Simulation summary

- gas-phase reaction In(CH3O)2F + CH3OH → In(CH3O)3 + HF: collision-limit rate theory on ωB97M-V//ωB97X-D3(BJ) (remark: this method missed its lab check on rates; no saddle was found, and the real rate may be far lower) upper limit to log₁₀ k at 100 °C (high-pressure limit, k in cm³ molecule⁻¹ s⁻¹) -15.7, upper limit to log₁₀ k at 200 °C (high-pressure limit, k in cm³ molecule⁻¹ s⁻¹) -14.6, upper limit to log₁₀ k at 300 °C (high-pressure limit, k in cm³ molecule⁻¹ s⁻¹) -13.9, upper limit to log₁₀ k at 400 °C (high-pressure limit, k in cm³ molecule⁻¹ s⁻¹) -13.4
- the gas-phase protolysis AlCl3 + CH3SH → Al(CH3S)Cl2 + HCl: collision-limit rate theory on CCSD(T)//ωB97X-D3(BJ) (remark: the same calculation in ωB97M-V missed its lab check on rates; no saddle was found, and the real rate may be far lower) upper limit to log₁₀ k at 100 °C (high-pressure limit, k in cm³ molecule⁻¹ s⁻¹) -16.1, upper limit to log₁₀ k at 200 °C (high-pressure limit, k in cm³ molecule⁻¹ s⁻¹) -14.8, upper limit to log₁₀ k at 300 °C (high-pressure limit, k in cm³ molecule⁻¹ s⁻¹) -13.9, upper limit to log₁₀ k at 400 °C (high-pressure limit, k in cm³ molecule⁻¹ s⁻¹) -13.3
- exchange reaction WH2Cl3(g) + AlH3(g) → WH3Cl2(g) + AlH2Cl(g): collision theory for hard spheres 5 Å across (remark: not checked against measurements; no saddle was found, and the real rate may be far lower; the pair may be trapped as a complex) upper limit to log₁₀ k at 100 °C (high-pressure limit, k in cm³ molecule⁻¹ s⁻¹) -9.4, upper limit to log₁₀ k at 200 °C (high-pressure limit, k in cm³ molecule⁻¹ s⁻¹) -9.3, upper limit to log₁₀ k at 300 °C (high-pressure limit, k in cm³ molecule⁻¹ s⁻¹) -9.3, upper limit to log₁₀ k at 400 °C (high-pressure limit, k in cm³ molecule⁻¹ s⁻¹) -9.2
- Al(CH2)(CH3)2 + HBr abstraction channel of the gas-phase Br + Al(CH3)3 reaction: collision-limit rate theory on PBE0-D3(BJ)//ωB97X-D3(BJ) (remark: no saddle was found, and the real rate may be far lower; the pair may be trapped as a complex) upper limit to log₁₀ k at 100 °C (high-pressure limit, k in cm³ molecule⁻¹ s⁻¹) -13.5, upper limit to log₁₀ k at 200 °C (high-pressure limit, k in cm³ molecule⁻¹ s⁻¹) -12.2, upper limit to log₁₀ k at 300 °C (high-pressure limit, k in cm³ molecule⁻¹ s⁻¹) -11.3, upper limit to log₁₀ k at 400 °C (high-pressure limit, k in cm³ molecule⁻¹ s⁻¹) -10.7
- gas-phase reaction CoCl2 + CH3OH → Co(CH3O)Cl + HCl: collision-limit rate theory on CCSD(T)//ωB97X-D3(BJ) (remark: the same calculation in ωB97M-V missed its lab check on rates; no saddle was found, and the real rate may be far lower; a large T1 diagnostic) upper limit to log₁₀ k at 100 °C (high-pressure limit, k in cm³ molecule⁻¹ s⁻¹) -17.0, upper limit to log₁₀ k at 200 °C (high-pressure limit, k in cm³ molecule⁻¹ s⁻¹) -15.2, upper limit to log₁₀ k at 300 °C (high-pressure limit, k in cm³ molecule⁻¹ s⁻¹) -14.0, upper limit to log₁₀ k at 400 °C (high-pressure limit, k in cm³ molecule⁻¹ s⁻¹) -13.2
- gas-phase protolysis Ni(acac)2 + HN(CH3)2 → Ni(N(CH3)2)(acac) + Hacac, Hacac: acetylacetone (enol), acac: acetylacetonate: collision-limit rate theory on PBE0-D3(BJ)//ωB97X-D3(BJ) (remark: the same calculation in ωB97M-V missed its lab check on rates; no saddle was found, and the real rate may be far lower; a ground state's spin is unsure) upper limit to log₁₀ k at 100 °C (high-pressure limit, k in cm³ molecule⁻¹ s⁻¹) -23.3, upper limit to log₁₀ k at 200 °C (high-pressure limit, k in cm³ molecule⁻¹ s⁻¹) -20.1, upper limit to log₁₀ k at 300 °C (high-pressure limit, k in cm³ molecule⁻¹ s⁻¹) -18.1, upper limit to log₁₀ k at 400 °C (high-pressure limit, k in cm³ molecule⁻¹ s⁻¹) -16.6
- the gas-phase oxidative addition RuH2(PF3)3 + SiH2Cl2 → RuH3(SiHCl2)(PF3)3: collision theory for hard spheres 5 Å across (remark: not checked against measurements; no saddle was found, and the real rate may be far lower; one step's saddle wasn't found in DFT; may be far slower at low pressure) upper limit to log₁₀ k at 100 °C (high-pressure limit, k in cm³ molecule⁻¹ s⁻¹) -9.6, upper limit to log₁₀ k at 200 °C (high-pressure limit, k in cm³ molecule⁻¹ s⁻¹) -9.6, upper limit to log₁₀ k at 300 °C (high-pressure limit, k in cm³ molecule⁻¹ s⁻¹) -9.5, upper limit to log₁₀ k at 400 °C (high-pressure limit, k in cm³ molecule⁻¹ s⁻¹) -9.5
- the gas-phase ligand exchange TiH2Br2 + BH3 → TiH3Br + BH2Br: collision-limit rate theory on ωB97M-V//ωB97X-D3(BJ) (remark: not checked against measurements; no saddle was found, and the real rate may be far lower; the pair may be trapped as a complex) upper limit to log₁₀ k at 100 °C (high-pressure limit, k in cm³ molecule⁻¹ s⁻¹) -24.7, upper limit to log₁₀ k at 200 °C (high-pressure limit, k in cm³ molecule⁻¹ s⁻¹) -21.2, upper limit to log₁₀ k at 300 °C (high-pressure limit, k in cm³ molecule⁻¹ s⁻¹) -19.0, upper limit to log₁₀ k at 400 °C (high-pressure limit, k in cm³ molecule⁻¹ s⁻¹) -17.4
- the gas-phase ligand exchange ScBr3 + BCl3 → ScBr2Cl + BBrCl2: collision-limit rate theory on CCSD(T)//ωB97X-D3(BJ) (remark: not checked against measurements; no saddle was found, and the real rate may be far lower) upper limit to log₁₀ k at 100 °C (high-pressure limit, k in cm³ molecule⁻¹ s⁻¹) -10.3, upper limit to log₁₀ k at 200 °C (high-pressure limit, k in cm³ molecule⁻¹ s⁻¹) -10.0, upper limit to log₁₀ k at 300 °C (high-pressure limit, k in cm³ molecule⁻¹ s⁻¹) -9.8, upper limit to log₁₀ k at 400 °C (high-pressure limit, k in cm³ molecule⁻¹ s⁻¹) -9.7
- gas-phase reaction TaH3I2 + H2 → TaH4I + HI: collision-limit rate theory on PW6B95-D3(BJ)//ωB97X-D3(BJ) (remark: the same calculation in ωB97M-V missed its lab check on rates; no saddle was found, and the real rate may be far lower) upper limit to log₁₀ k at 100 °C (high-pressure limit, k in cm³ molecule⁻¹ s⁻¹) -34.2, upper limit to log₁₀ k at 200 °C (high-pressure limit, k in cm³ molecule⁻¹ s⁻¹) -28.6, upper limit to log₁₀ k at 300 °C (high-pressure limit, k in cm³ molecule⁻¹ s⁻¹) -25.0, upper limit to log₁₀ k at 400 °C (high-pressure limit, k in cm³ molecule⁻¹ s⁻¹) -22.5
- exchange reaction NiCl2(g) + In(CH3)3(g) → Ni(CH3)Cl(g) + In(CH3)2Cl(g): collision-limit rate theory on ωB97M-V//ωB97X-D3(BJ) (remark: not checked against measurements; no saddle was found, and the real rate may be far lower; the pair may be trapped as a complex) upper limit to log₁₀ k at 100 °C (high-pressure limit, k in cm³ molecule⁻¹ s⁻¹) -9.6, upper limit to log₁₀ k at 200 °C (high-pressure limit, k in cm³ molecule⁻¹ s⁻¹) -9.6, upper limit to log₁₀ k at 300 °C (high-pressure limit, k in cm³ molecule⁻¹ s⁻¹) -9.5, upper limit to log₁₀ k at 400 °C (high-pressure limit, k in cm³ molecule⁻¹ s⁻¹) -9.5
- gas-phase protolysis Co(tmeda)Cl2 + CH3CH(CH3)OH → Co(CH3CH(CH3)O)(tmeda)Cl + HCl, tmeda: tetramethylethylenediamine: collision-limit rate theory on r2SCAN-D4//ωB97X-D3(BJ) (remark: the same calculation in ωB97M-V missed its lab check on rates; no saddle was found, and the real rate may be far lower) upper limit to log₁₀ k at 100 °C (high-pressure limit, k in cm³ molecule⁻¹ s⁻¹) -22.7, upper limit to log₁₀ k at 200 °C (high-pressure limit, k in cm³ molecule⁻¹ s⁻¹) -20.4, upper limit to log₁₀ k at 300 °C (high-pressure limit, k in cm³ molecule⁻¹ s⁻¹) -18.8, upper limit to log₁₀ k at 400 °C (high-pressure limit, k in cm³ molecule⁻¹ s⁻¹) -17.7
- gas-phase reaction TiHCl3 + H2 → TiH2Cl2 + HCl: collision-limit rate theory on r2SCAN-D4//ωB97X-D3(BJ) (remark: the same calculation in ωB97M-V missed its lab check on rates; no saddle was found, and the real rate may be far lower) upper limit to log₁₀ k at 100 °C (high-pressure limit, k in cm³ molecule⁻¹ s⁻¹) -35.9, upper limit to log₁₀ k at 200 °C (high-pressure limit, k in cm³ molecule⁻¹ s⁻¹) -29.9, upper limit to log₁₀ k at 300 °C (high-pressure limit, k in cm³ molecule⁻¹ s⁻¹) -26.0, upper limit to log₁₀ k at 400 °C (high-pressure limit, k in cm³ molecule⁻¹ s⁻¹) -23.3
- the gas-phase protolysis TiH3Cl + H2 → TiH4 + HCl: collision-limit rate theory on ωB97M-V//ωB97X-D3(BJ) (remark: this method missed its lab check on rates; no saddle was found, and the real rate may be far lower) upper limit to log₁₀ k at 100 °C (high-pressure limit, k in cm³ molecule⁻¹ s⁻¹) -36.5, upper limit to log₁₀ k at 200 °C (high-pressure limit, k in cm³ molecule⁻¹ s⁻¹) -30.6, upper limit to log₁₀ k at 300 °C (high-pressure limit, k in cm³ molecule⁻¹ s⁻¹) -26.8, upper limit to log₁₀ k at 400 °C (high-pressure limit, k in cm³ molecule⁻¹ s⁻¹) -24.1
- exchange reaction MoH(O)2Br(g) + BH3(g) → MoH2(O)2(g) + BH2Br(g): collision-limit rate theory on CCSD(T)//ωB97X-D3(BJ) (remark: not checked against measurements; no saddle was found, and the real rate may be far lower; the pair may be trapped as a complex) upper limit to log₁₀ k at 100 °C (high-pressure limit, k in cm³ molecule⁻¹ s⁻¹) -19.1, upper limit to log₁₀ k at 200 °C (high-pressure limit, k in cm³ molecule⁻¹ s⁻¹) -17.0, upper limit to log₁₀ k at 300 °C (high-pressure limit, k in cm³ molecule⁻¹ s⁻¹) -15.6, upper limit to log₁₀ k at 400 °C (high-pressure limit, k in cm³ molecule⁻¹ s⁻¹) -14.6
- gas-phase abstraction SiH(N(CH3)2)3 + Br → Si(N(CH3)2)3 + HBr: collision-limit rate theory on r2SCAN-D4//ωB97X-D3(BJ) (remark: no saddle was found, and the real rate may be far lower) upper limit to log₁₀ k at 100 °C (high-pressure limit, k in cm³ molecule⁻¹ s⁻¹) -9.5, upper limit to log₁₀ k at 200 °C (high-pressure limit, k in cm³ molecule⁻¹ s⁻¹) -9.5, upper limit to log₁₀ k at 300 °C (high-pressure limit, k in cm³ molecule⁻¹ s⁻¹) -9.4, upper limit to log₁₀ k at 400 °C (high-pressure limit, k in cm³ molecule⁻¹ s⁻¹) -9.4
- gas-phase protolysis ScCp2Cl + N2H4 → Sc(NH2NH)Cp2 + HCl: collision-limit rate theory on r2SCAN-D4//ωB97X-D3(BJ) (remark: the same calculation in ωB97M-V missed its lab check on rates; no saddle was found, and the real rate may be far lower) upper limit to log₁₀ k at 100 °C (high-pressure limit, k in cm³ molecule⁻¹ s⁻¹) -22.1, upper limit to log₁₀ k at 200 °C (high-pressure limit, k in cm³ molecule⁻¹ s⁻¹) -19.7, upper limit to log₁₀ k at 300 °C (high-pressure limit, k in cm³ molecule⁻¹ s⁻¹) -18.1, upper limit to log₁₀ k at 400 °C (high-pressure limit, k in cm³ molecule⁻¹ s⁻¹) -16.9
- the gas-phase ligand exchange TiH2Cl2 + BH3 → TiH3Cl + BH2Cl: collision-limit rate theory on PW6B95-D3(BJ)//ωB97X-D3(BJ) (remark: not checked against measurements; no saddle was found, and the real rate may be far lower; the pair may be trapped as a complex) upper limit to log₁₀ k at 100 °C (high-pressure limit, k in cm³ molecule⁻¹ s⁻¹) -24.0, upper limit to log₁₀ k at 200 °C (high-pressure limit, k in cm³ molecule⁻¹ s⁻¹) -20.8, upper limit to log₁₀ k at 300 °C (high-pressure limit, k in cm³ molecule⁻¹ s⁻¹) -18.6, upper limit to log₁₀ k at 400 °C (high-pressure limit, k in cm³ molecule⁻¹ s⁻¹) -17.1
- protonolysis channel of the gas-phase InF3 + CH3CH(CH3)OH reaction leading to In(CH3CH(CH3)O)F2 + HF: collision-limit rate theory on PBE0-D3(BJ)//ωB97X-D3(BJ) (remark: the same calculation in ωB97M-V missed its lab check on rates; no saddle was found, and the real rate may be far lower; the pair may be trapped as a complex) upper limit to log₁₀ k at 100 °C (high-pressure limit, k in cm³ molecule⁻¹ s⁻¹) -12.2, upper limit to log₁₀ k at 200 °C (high-pressure limit, k in cm³ molecule⁻¹ s⁻¹) -12.0, upper limit to log₁₀ k at 300 °C (high-pressure limit, k in cm³ molecule⁻¹ s⁻¹) -11.8, upper limit to log₁₀ k at 400 °C (high-pressure limit, k in cm³ molecule⁻¹ s⁻¹) -11.7
- exchange reaction Ga(C2H5)2F(g) + Zn(C2H5)2(g) → Ga(C2H5)3(g) + Zn(C2H5)F(g): collision-limit rate theory on PBE0-D3(BJ)//ωB97X-D3(BJ) (remark: not checked against measurements; no saddle was found, and the real rate may be far lower) upper limit to log₁₀ k at 100 °C (high-pressure limit, k in cm³ molecule⁻¹ s⁻¹) -11.9, upper limit to log₁₀ k at 200 °C (high-pressure limit, k in cm³ molecule⁻¹ s⁻¹) -11.5, upper limit to log₁₀ k at 300 °C (high-pressure limit, k in cm³ molecule⁻¹ s⁻¹) -11.2, upper limit to log₁₀ k at 400 °C (high-pressure limit, k in cm³ molecule⁻¹ s⁻¹) -11.0
- gas-phase protolysis Cu(P(CH3)3)(acac) + CH3OH → Cu(P(CH3)3)(CH3O) + Hacac, Hacac: acetylacetone (enol), acac: acetylacetonate: collision-limit rate theory on r2SCAN-D4//ωB97X-D3(BJ) (remark: the same calculation in ωB97M-V missed its lab check on rates; no saddle was found, and the real rate may be far lower) upper limit to log₁₀ k at 100 °C (high-pressure limit, k in cm³ molecule⁻¹ s⁻¹) -19.5, upper limit to log₁₀ k at 200 °C (high-pressure limit, k in cm³ molecule⁻¹ s⁻¹) -17.1, upper limit to log₁₀ k at 300 °C (high-pressure limit, k in cm³ molecule⁻¹ s⁻¹) -15.5, upper limit to log₁₀ k at 400 °C (high-pressure limit, k in cm³ molecule⁻¹ s⁻¹) -14.4